First-principles data

A C atom (bonded to 3 H and Al; C-Al 1.95 Å) of intact adsorbed AlMe2(OiPr) on dried amorphous SiO2, with strained, exposed Si and 1.4 free OH per nm² (coverage 0.69 per nm²) was studied in r2SCAN ΔSCF on r2SCAN+rVV10 geometries (remark: not checked against measurements; one small patch, and a learned potential made the glass; the surface is metastable, as it has a lower form; at best metastable, as a reacted form is lower), where its C 1s core-level shift with respect to C bound to 3 H and Al in gaseous dimethylaluminum isopropoxide equals -0.04 eV, its initial-state part of the C 1s shift (relative to C bonded to 3 H and Al in gaseous AlMe2(OiPr)) equals 0.57 eV and its final-state (screening) part of the C 1s shift (relative to C bonded to 3 H and Al in gaseous AlMe2(OiPr)) equals -0.61 eV.

Within PBEsol ΔSCF on r2SCAN+rVV10 geometries, a C atom (bonded to 3 H and S) of intact adsorbed MeSH on hydroxylated (-111) face of monoclinic-phase HfO2 bearing 2.3 terminal and 2.3 bridging OH groups per square nanometer (at a coverage of 0.76/nm²) (remark: not checked against measurements) is found to have a core-level C 1s binding-energy shift (relative to C bonded to 3 H and S in gaseous MeSH) of -1.22 eV.

A C atom (in C2H5Zn; bonded to 2 H, C and Zn) of the adsorbed product of the step ZnEt2 → ZnEt* + Et* on (0001) face of ruthenium with 25% of its hcp hollows filled by oxygen in a 2×2 superstructure (at a coverage of 0.99/nm²) was studied in RPBE ΔSCF on r2SCAN+rVV10 geometries (remark: not checked against measurements; the product may have lower forms), where its core-level C 1s binding-energy shift (relative to C bonded to 2 H, C and Zn in gaseous ZnEt2, after adding the adsorbate-free surface's work function) equals -1.12 eV.

Within r2SCAN ΔSCF on r2SCAN+rVV10 geometries, a C atom (bonded to 2 H, C and Ga, and to Mo of the surface; one of 2 alike) of intact adsorbed GaEt3 on adsorbate-free Mo (110) facet (at a coverage of 0.89/nm²) (remark: not checked against measurements; at best metastable, as a reacted form is lower) is found to have a core-level C 1s binding-energy shift (relative to C bonded to 2 H, C and Ga in gaseous GaEt3, after adding the adsorbate-free surface's work function) of -1.13 eV, an initial-state part of the C 1s shift (relative to C bonded to 2 H, C and Ga in gaseous GaEt3, after adding the adsorbate-free surface's work function) of 1.61 eV and a final-state (screening) part of the C 1s shift (relative to C bonded to 2 H, C and Ga in gaseous GaEt3, after adding the adsorbate-free surface's work function) of -2.74 eV.

Within PBEsol ΔSCF on r2SCAN+rVV10 geometries, a C atom (in CO; bonded to O, and to N and Si of the surface) of reacted CO (turned into CH2NO (with NH2 from the slab, on Si)) on β-Si3N4 (0001) facet functionalized with NH2 at 6.0/nm² and NH at 6.0/nm² (at a coverage of 0.67/nm²) (remark: not checked against measurements; other products may be lower; less sure, as electrons probably drifted into a level that the hole pulls down) is found to have a C 1s binding energy shift relative to C bonded to O in gas-phase CO of -5.60 eV.

A C atom (in C8H24N4Ta; bonded to 3 H and N; one of 8 alike) of reacted Ta(NMe2)5 (split into C6H18N3Ta (on Si) and 2 × C2H6N (on Si)) on bare Si(100), with buckled dimers (p(2×2)) (coverage 0.85 per nm²) was studied in r2SCAN ΔSCF on r2SCAN+rVV10 geometries (remark: not checked against measurements; other products may be lower), where its core-level C 1s binding-energy shift (relative to C bonded to 3 H and N in gaseous Ta(NMe2)5) equals 0.72 eV, its initial-state part of the C 1s shift (relative to C bonded to 3 H and N in gaseous Ta(NMe2)5) equals 2.25 eV and its final-state (screening) part of the C 1s shift (relative to C bonded to 3 H and N in gaseous Ta(NMe2)5) equals -1.53 eV.

Within r2SCAN ΔSCF on r2SCAN+rVV10 geometries, a C atom (in CH3O3S, which has no bond to the surface; bonded to 3 H and S) of reacted MeSO3H (split into CH3O3S (with no bond to the surface) and H (on O)) on hydroxylated α-Al2O3(0001), with 15.3 bridging OH per nm² (coverage 0.73 per nm²) (remark: not checked against measurements; other products may be lower) is found to have a C 1s BE shift relative to C coordinated to 3 H and one S in methanesulfonic acid (MSA) vapor of -2.06 eV, an initial-state part of the C 1s shift (relative to C bonded to 3 H and S in gaseous MeSO3H) of -1.25 eV and a final-state (screening) part of the C 1s shift (relative to C bonded to 3 H and S in gaseous MeSO3H) of -0.81 eV.